Q: What does r2SCAN+rVV10//rev-vdW-DF2 give for incoming H atom adsorbed on Mo(110) with 2.9 (CH₃)₃CN per nm² already on the surface (1.75 nm² cell) (remark: the same calculation in rev-vdW-DF2 missed its lab check on clean surfaces; the clean surface's cell may differ in width)?
A: The weakening of adsorption relative to the clean surface (positive if weaker) is -0.07 eV.